Calculations on an Ir1 Pd3(100) slab (I4/mmm) (7.8 Å thin film) with HSE yield a calculated band gap of 0.00 eV. With HSE, we obtain for an Ag1 Cu1 La2(100) slab (Pmn2_1) (9.4 Å thin film) a calculated band gap of 0.00 eV. Calculations on the (10-11) surface of Ir2CuAl4 (R-3m) (10.8 Å film) with GGA-PBEsol yield a calculated band gap of 0.00 eV. With GGA-PBEsol, we obtain for a Co8 Rh1(100) slab (I4/mmm) (3.7 Å thin film) a calculated band gap of 0.00 eV. With r²SCAN, we obtain for a Ba1 O3 Sn1(001) slab (C2/c) (11.0 Å thin film) a calculated band gap of 2.46 eV. Experiment gives Ba1 O3 Sn1 (cubic) a band gap of 2.95 eV (single crystal, indirect, undoped, optical absorption). With PBEsol+DMFT, we obtain for Cu3S2Cl2 (I213) a calculated band gap of 0.00 eV. Calculations on Li6 P2 Se5 Te3 (P1) with GGA-PBEsol yield a calculated band gap of 1.30 eV. Calculations on the (100) surface of Ti5Cu (Cmmm) (8.0 Å film) with r²SCAN yield a calculated band gap of 0.00 eV.